Computed values

Ba₂NiRhZn₆ (space group R-3m, rhombohedral) by r2SCAN meta-GGA -> formation energy from the elements -0.32 eV/atom